r2SCAN run on Pt7AlGe2 (I4/mmm), (100) surface, 7.9 Å film finished: surface energy σ = 1.6 J m⁻²
r2SCAN run on Sc₃SeS₂ (001) surface (#71), 5.6 Å thin film finished: surface energy σ = 1.2 J m⁻²
PBEsol run on Ti6Sn2O (P-3m1), (0001) surface, 18.9 Å film finished: surface energy σ = 2.0 J m⁻²
r2SCAN run on ZrPt7Ge2 (I4/mmm), (100) surface, 6.0 Å film finished: surface energy σ = 1.9 J m⁻²
PBEsol+D3(BJ) run on Ba₂PbF₆ (001) surface (#71), 19.2 Å thin film (remark: doubtful: it includes the strain energy of another functional's geometry) finished: surface energy σ = 0.6 J m⁻²
PBEsol+SOC run on Fe₅Ni₇ (100) surface (#12), 5.3 Å thin film finished: surface energy σ = 2.7 J m⁻²
PET-OMAD-S (machine-learned potential) run on Pt₇Ag₄ (001) surface (#12), 20.1 Å thin film finished: surface energy σ = 1.7 J m⁻²
r2SCAN run on CdGa₄Bi₄S (010) surface (#160), 8.9 Å thin film finished: surface energy σ = 0.3 J m⁻²